Simulation summary

1. Pt2Ni3 (space group C2/m), (001) face, 4.1 Å film: PBEsol work function 5.0 eV